At the PBEsol level, SnO2 (space group P3221) shows an elastic stiffness coefficient c11 of 12.81 GPa, an elastic stiffness coefficient c12 of 13.34 GPa, an elastic stiffness coefficient c13 of 7.24 GPa, an elastic stiffness coefficient c33 of 40.49 GPa and an elastic stiffness coefficient c44 of 0.33 GPa. According to HSE06@PBE, KCaCO3F (space group P-6m2) (-2% biaxial strain in the (0001) plane) has a calculated VBM–CBM gap of 6.23 eV. At the PBE+D3(BJ) level, W₂S₃Te (space group Imm2) (+1.2% biaxial strain in the (010) plane) shows a harmonic mean of the directional hole effective masses of 1.933 m_0, an energy difference ΔE with respect to the unstrained lattice of 4.229 meV per atom and a ⟨σ∥⟩ (tension positive) of 2.920 GPa. According to SCAN, indium metal (space group I4/mmm) has an electronic density of states near the Fermi level (within about 0.2 eV) of 0.422 states/eV per atom and an average electron speed at the Fermi level of 15.84 10⁵ m/s. According to PBE, natrite (disodium carbonate) (+1.5% biaxial strain in the (001) plane, other dimensions held) has a conduction-band effective mass of 0.61 m_0. According to PET-OMAD-S (machine-learned potential), In3Al2N2Sb3 (space group Imm2) has a K0 of 74 GPa. According to PBE+D3(BJ), WNbO₄ (space group P6̄m2) (-1% biaxial strain in the (0001) plane) has an electronic density of states near the Fermi level (within about 0.2 eV) of 0.438 states/eV per atom, an energy difference ΔE with respect to the unstrained lattice of 4.886 meV per atom and a ⟨σ∥⟩ (tension positive) of -6.420 GPa. According to PBEsol, Cd₂SeTe (space group P4̄m2) (+3% biaxial strain in the (001) plane) has an energy difference ΔE with respect to the unstrained lattice of 6.612 meV per atom and a ⟨σ∥⟩ (tension positive) of 1.167 GPa.